Simulation summary

At the scalar-relativistic r2SCAN level, the P + Fe system (two neutral atoms in free space) (lowest-lying electronic state obtained) shows a highest occupied orbital energy (0.5 Å apart) of -4.40 eV, a highest occupied orbital energy (0.6 Å apart) of -4.44 eV, a highest occupied orbital energy (0.7 Å apart) of -5.16 eV, a highest occupied orbital energy (0.8 Å apart) of -5.05 eV, a highest occupied orbital energy (0.9 Å apart) of -3.96 eV and a highest occupied orbital energy (1 Å apart) of -3.63 eV.